rev-vdW-DF2 predicts that GaS 4-layer slab, AbbA/BccB/CaaC/BccB stacking (bottom-up stacking notation, uppercase anions) (remark: not checked against measurements) has an interlayer gap d between layers 1 and 2 from the bottom, measured between facing atomic planes of 3.115 angstrom, an interlayer gap d between layers 2 and 3 from the bottom, measured between facing atomic planes of 3.107 angstrom and an interlayer gap d between layers 3 and 4 from the bottom, measured between facing atomic planes of 3.115 angstrom.